Computed values

Tl3OAt (P63/mmc), neutral At interstitial, 30-atom cell / r2SCAN meta-GGA / net spin moment of the cell: 1 μB / largest spin moment on one atom: 0.306 μB
Ti3Si5C8 (Pm), point defect Al_{Si} (site 4 of 5), substituted fraction x = 1/10 / r2SCAN meta-GGA / net spin moment of the cell: 1 μB / largest spin moment on one atom: 0.223 μB
perovskite KTaO3, point defect Ag_{Ta}, with 12.5% silver / r2SCAN meta-GGA (remark: doubtful: the moment doesn't fit the electron count, so bands are partly filled on this k-mesh) / net spin moment of the cell: 0.735 μB / largest spin moment on one atom: 0.039 μB
CN (Pnnm), point defect Ni_{N}, substituted fraction x = 1/24 / r2SCAN+rVV10 / net spin moment of the cell: 1 μB / largest spin moment on one atom: 0.279 μB
CsCu2Cl2I (P21/m), point defect I_{i}^×, simulation box of 24 atoms / r2SCAN meta-GGA / net spin moment of the cell: 1 μB / largest spin moment on one atom: 0.270 μB
In7P5Sb2 (R3m), point defect V_{In}^× (site 2 of 7), simulation box of 42 atoms / optB88-vdW (remark: doubtful: the moment doesn't fit the electron count, so bands are partly filled on this k-mesh) / net spin moment of the cell: 1.836 μB / largest spin moment on one atom: 0.209 μB
zinc sulfide (ZnS) (Cm), point defect Re_{Zn} (site 3 of 5), substituted fraction x = 1/15 / r2SCAN meta-GGA (remark: doubtful: a missing or small moment may come from starting with too little spin, or none) / net spin moment of the cell: 1.001 μB / largest spin moment on one atom: 0.602 μB
intermetallic Rh3Ni (Pm-3m), point defect Zn_{Ni}, substituted fraction x = 1/8 / GGA-PBEsol (remark: doubtful) / net spin moment of the cell: 13.2 μB
chalcopyrite ZnSiAs2 (I-42d), Hf substituting for Zn, 25% Hf / r2SCAN meta-GGA (remark: doubtful: the moment doesn't fit the electron count, so bands are partly filled on this k-mesh) / net spin moment of the cell: 1.459 μB / largest spin moment on one atom: 0.575 μB
Na2Li2RuO4 (C2/m), Pb substituting for Li, 1 in 6 / optPBE-vdW (remark: not the ground state; doubtful: the moment doesn't fit the electron count, so bands are partly filled on this k-mesh) / net spin moment of the cell: 3.548 μB / largest spin moment on one atom: 1.084 μB
barium osmium indium oxide (Ba2OsInO6) (Fm-3m), point defect Ba_{In}^×, simulation box of 40 atoms / AM05 (remark: not the ground state; doubtful: the moment doesn't fit the electron count, so bands are partly filled on this k-mesh) / net spin moment of the cell: 10.67 μB / largest spin moment on one atom: 1.760 μB
ordered MgS0.5Te0.5 (R3m), point defect V_{Mg}^× (next to 1 S and 3 Te), simulation box of 64 atoms / GGA-PBEsol (remark: doubtful) / net spin moment of the cell: 0.500 μB / largest spin moment on one atom: 0.079 μB
BaNb2O6 (Pbam), Ge substituting for O (site 3 of 3), 8.33% Ge / GGA-PBEsol (remark: doubtful) / net spin moment of the cell: 0.133 μB / largest spin moment on one atom: 0.026 μB
ordered Ga0.75Al0.25BN2 (P3m1), point defect Si_{B} (site 2 of 4), with 8.33% silicon / vdW-DF-cx (remark: doubtful) / net spin moment of the cell: 0.003 μB / largest spin moment on one atom: 0.000 μB
spinel Ni2GeO4, substitutional vanadium on the germanium site, substituted fraction x = 1/4 / r2SCAN meta-GGA (remark: doubtful) / net spin moment of the cell: 17 μB
ordered Cd0.5Zn0.5S0.25Se0.75 (P3m1), point defect As_{Se} (next to 4 Zn), substituted fraction x = 1/12 / r2SCAN meta-GGA (remark: doubtful: the moment doesn't fit the electron count, so bands are partly filled on this k-mesh) / net spin moment of the cell: 0.773 μB / largest spin moment on one atom: 0.213 μB
SrB2MnO6 (R-3), point defect S_{O}, substituted fraction x = 1/24 / WC / net spin moment of the cell: 12 μB / largest spin moment on one atom: 2.761 μB
fluorite CaF2, point defect Te_{Ca}, substituted fraction x = 1/8 / AM05 / net spin moment of the cell: 2 μB / largest spin moment on one atom: 0.967 μB
SnGe2Si3N8 (Pm), Cr substituting for Ge (site 1 of 2), 1 in 4 / optB88-vdW / net spin moment of the cell: 2 μB / largest spin moment on one atom: 1.776 μB
CuZnP2O7 (C2), point defect V_{P}^×, simulation box of 33 atoms / GAM / net spin moment of the cell: 6 μB / largest spin moment on one atom: 1.379 μB
KAgCO3 (Ibca), point defect N_{O} (4-fold site), substituted fraction x = 1/12 / r2SCAN+D3(BJ)-ATM / net spin moment of the cell: 1 μB / largest spin moment on one atom: 0.412 μB
chalcopyrite CdSiAs2 (I-42d), Mn substituting for Cd, 1 in 8 / DFT-LDA / net spin moment of the cell: 5 μB / largest spin moment on one atom: 4.540 μB
MgSiO3 post-perovskite, point defect Ir_{Mg}, substituted fraction x = 1/6 / LAK / net spin moment of the cell: 1 μB / largest spin moment on one atom: 0.769 μB
uranium vanadium oxide (UV2O6) (P-31m), point defect Nb_{V}, with 16.7% niobium / r2SCAN meta-GGA / net spin moment of the cell: 12 μB / largest spin moment on one atom: 1.254 μB
Ga4Al2AsSb5 (P3m1), Sn substituting for Sb (site 3 of 5), 1 in 20 / r2SCAN meta-GGA (remark: doubtful: the moment doesn't fit the electron count, so bands are partly filled on this k-mesh) / net spin moment of the cell: 0.556 μB / largest spin moment on one atom: 0.075 μB
BaOsO3 (Pm-3m), neutral Ba vacancy, 35-atom cell / HSE06 hybrid DFT (remark: doubtful) / net spin moment of the cell: 16 μB
Mg3BN3 (P4/mmm), point defect C_{N} (6-fold site), substituted fraction x = 1/24 / r2SCAN meta-GGA / net spin moment of the cell: 1 μB / largest spin moment on one atom: 0.418 μB
2H beta-GaSe, point defect Co_{Se}, substituted fraction x = 1/16 / r2SCAN+D3(BJ) (remark: doubtful: the moment doesn't fit the electron count, so bands are partly filled on this k-mesh) / net spin moment of the cell: 1.375 μB / largest spin moment on one atom: 1.768 μB
wurtzite MgTe (P63mc), V substituting for Mg, 1 in 18 / GGA-PBEsol / net spin moment of the cell: 3 μB / largest spin moment on one atom: 2.582 μB
ordered Cd0.8Zn0.2Se0.4Te0.6 (C2), point defect Sb_{Te} (site 3 of 3), substituted fraction x = 1/9 / r2SCAN+D3(BJ) (remark: doubtful: the moment doesn't fit the electron count, so bands are partly filled on this k-mesh) / net spin moment of the cell: 0.751 μB / largest spin moment on one atom: 0.172 μB
perovskite YTiO3 (Pnma), point defect Mg_{Y}, substituted fraction x = 1/8 / HLE17 / net spin moment of the cell: 7 μB / largest spin moment on one atom: 0.863 μB
K2NiPbN6O12 (Fm-3), point defect V_{O}^×, simulation box of 44 atoms / r2SCAN+rVV10 / net spin moment of the cell: 4 μB / largest spin moment on one atom: 1.508 μB